Simulation summary

As5B6Sb (space group Pm), (100) plane strained biaxially by -3%, remaining dimensions unchanged / r²SCAN / me* 0.30 mₑ